{"formula": "tetragonal In3Cu4Si4BS16", "sg": "No. 81", "xc": "DFT (r2SCAN)", "magnetization M [μB per atom]": 0.00}
{"formula": "MgZnAlO2(BO3)", "sg": "Pbam", "xc": "DFT (r2SCAN)", "magnetization M [μB per atom]": 0.00}
{"formula": "Y11W12O45(BO3)", "sg": "Cm", "xc": "r²SCAN+U", "remark": "the magnetic order is undecided", "magnetization M [μB per atom]": 0.00}
{"formula": "monoclinic zinc molybdate (ZnMoO4)", "sg": "No. 13", "xc": "r²SCAN+rVV10", "magnetization M [μB per atom]": 0.00}
{"formula": "orthorhombic YLu2N3", "sg": "No. 71", "xc": "DFT (r2SCAN)", "magnetization M [μB per atom]": 0.00}
{"formula": "trigonal TaZr8NaC8Sb2", "sg": "No. 156", "xc": "DFT (r2SCAN)", "magnetization M [μB per atom]": 0.00}
{"formula": "hexagonal AuLaSb", "sg": "No. 194", "xc": "DFT (r2SCAN)", "magnetization M [μB per atom]": 0.00}
{"formula": "orthorhombic SnCd4Mg10Te16", "sg": "No. 28", "xc": "r²SCAN+rVV10", "magnetization M [μB per atom]": 0.00}
{"formula": "tetragonal manganese distannide (MnSn2)", "sg": "No. 140", "xc": "DFT (r2SCAN)", "magnetization M [μB per atom]": 0.00}
{"formula": "tetragonal TiAlLaSrO6", "sg": "No. 100", "xc": "DFT (r2SCAN)", "magnetization M [μB per atom]": 0.00}
{"formula": "trigonal ZnCd3Ti4B7", "sg": "No. 164", "xc": "DFT (r2SCAN)", "magnetization M [μB per atom]": 0.00}
{"formula": "cubic SnCaTe2", "sg": "No. 227", "xc": "r²SCAN+rVV10", "magnetization M [μB per atom]": 0.00}
{"formula": "tetragonal Nb4Ba2O7", "sg": "No. 139", "xc": "DFT (r2SCAN)", "remark": "the magnetic order is undecided", "magnetization M [μB per atom]": 0.02}
{"formula": "tetragonal Be4LaNaN4", "sg": "No. 97", "xc": "hybrid DFT (HSE06)", "magnetization M [μB per atom]": 0.00}
{"formula": "triclinic Mg2CaLi4Si2N6", "sg": "No. 2", "xc": "DFT (r2SCAN)", "magnetization M [μB per atom]": 0.00}
{"formula": "cubic PtSmSb", "sg": "No. 216", "xc": "DFT (r2SCAN)", "remark": "4f moments left out", "magnetization M [μB per atom]": 0.00}
{"formula": "triclinic IrAl5Ga2O12", "sg": "No. 2", "xc": "hybrid DFT (HSE06)", "magnetization M [μB per atom]": 0.00}
{"formula": "rhombohedral SmCeN2", "sg": "No. 166", "xc": "DFT-PBEsol", "remark": "4f moments left out", "magnetization M [μB per atom]": 0.00}
{"formula": "cubic HfAg3LiTe4", "sg": "No. 215", "xc": "r²SCAN+rVV10", "magnetization M [μB per atom]": 0.00}
{"formula": "monoclinic Pd23RhCs6Te12", "sg": "No. 8", "xc": "DFT (r2SCAN)", "magnetization M [μB per atom]": 0.00}
{"formula": "orthorhombic Ti2Hf5N8", "sg": "No. 71", "xc": "DFT (r2SCAN)", "magnetization M [μB per atom]": 0.00}
{"formula": "cubic Sc3GeN", "sg": "No. 221", "xc": "DFT (r2SCAN)", "magnetization M [μB per atom]": 0.00}
{"formula": "orthorhombic Sc3Sb2Te", "sg": "No. 71", "xc": "r²SCAN+rVV10", "magnetization M [μB per atom]": 0.00}
{"formula": "monoclinic InPb2Te2Br", "sg": "No. 11", "xc": "r²SCAN+rVV10", "magnetization M [μB per atom]": 0.00}
{"formula": "hexagonal Mg2N", "sg": "No. 186", "xc": "r²SCAN+rVV10", "magnetization M [μB per atom]": 0.00}
{"formula": "orthorhombic NiTaP", "sg": "No. 62", "xc": "DFT-PBEsol", "magnetization M [μB per atom]": 0.00}
{"formula": "orthorhombic GaMn2B2", "sg": "No. 65", "xc": "DFT (r2SCAN)", "magnetization M [μB per atom]": 0.00}
{"formula": "orthorhombic ZnMg2TeSe2", "sg": "No. 44", "xc": "r²SCAN+rVV10", "magnetization M [μB per atom]": 0.00}
{"formula": "rhombohedral lutetium(III) telluride (Lu2Te3)", "sg": "No. 166", "xc": "DFT (r2SCAN)", "magnetization M [μB per atom]": 0.00}
{"formula": "trigonal barium nickel tantalate (Ba3NiTa2O9)", "sg": "No. 164", "xc": "r²SCAN+U", "magnetization M [μB per atom]": 0.00}
{"formula": "monoclinic Ta4Cu5O12", "sg": "No. 12", "xc": "DFT (r2SCAN)", "remark": "the magnetic order is undecided", "magnetization M [μB per atom]": 0.05}
{"formula": "Ni3Si5P", "sg": "P3m1", "xc": "DFT (r2SCAN)", "magnetization M [μB per atom]": 0.00}